Calculated properties

At the ωB97X-D3(BJ) level, gaseous MoCl5(NiPr2) (name: pentachloro(diisopropylamido)molybdenum) shows a largest Cl-Mo-N angle of 180 degrees.